Calculated properties

aqueous oxidation of the Si-Si bond of SiH(OSiH3)(SiH3)-SiH3 (a cluster model of silicon's native oxide) by H2O2 with F⁻, microsolvated by 3 additional waters, 1 M etchant with its components preassociated, oxidation via a stepwise route
functional: ωB97M-V/SMD//B3LYP-D4
remark: this method missed its lab check
ΔE‡_elec(gas) contribution to ΔG‡ (25 °C): -49.4 kJ mol⁻¹
implicit solvation contribution to the free energy barrier at 25 °C: 78.7 kJ mol⁻¹
zero-point component ΔE_ZPE of the Gibbs activation energy at 25 °C: -5.2 kJ mol⁻¹
thermal enthalpy contribution to ΔG‡ at 25 °C: 1.2 kJ mol⁻¹
−TΔS contribution to ΔG‡ at 25 °C: 51.5 kJ mol⁻¹